cubic Al2 Cu1 Li1 [Fm-3m], on the lattice of LiPdAl2 | GGA-PBEsol | near-Fermi-level density of states (DOS, window half-width ≈ 0.2 eV): 0.231 states/eV per atom | average v_F: 8.918 10⁵ m/s
Sn2CGe [P-6m2] | r²SCAN | near-Fermi-level density of states (DOS, window half-width ≈ 0.2 eV): 0.608 states/eV per atom
orthorhombic C3 Nb2 Ta1 [Immm] | DFT-LDA | near-Fermi-level density of states (DOS, window half-width ≈ 0.2 eV): 0.340 states/eV per atom
NbReS2Se2 [P-6m2], +1.5% biaxial strain in the (0001) plane | optB88-vdW | near-Fermi-level density of states (DOS, window half-width ≈ 0.2 eV): 0.749 states/eV per atom | E_strain: 6.203 meV per atom | avg. in-plane stress (+ = tension): 3.182 GPa
GeIn [Pm-3m], on the lattice of PdIn | GGA-PBE | near-Fermi-level density of states (DOS, window half-width ≈ 0.2 eV): 0.455 states/eV per atom | average v_F: 13.54 10⁵ m/s | elastic tensor component C11: 119.8 GPa | elastic tensor component C12: 155.6 GPa | elastic tensor component C44: 37.40 GPa
cubic SrMoO3 | GGA-PBEsol | near-Fermi-level density of states (DOS, window half-width ≈ 0.2 eV): 0.372 states/eV per atom
orthorhombic As1 P1 Ta2 [Imm2], +1.6% biaxial strain in the (100) plane, other dimensions held | GGA-PBEsol (remark: doubtful: the k-mesh, or the interpolation on it, may be too coarse) | near-Fermi-level density of states (DOS, window half-width ≈ 0.2 eV): 0.142 states/eV per atom
tetragonal Pb3 S2 Te2 Zn1 [P4/mmm] | WC | near-Fermi-level density of states (DOS, window half-width ≈ 0.2 eV): 0.248 states/eV per atom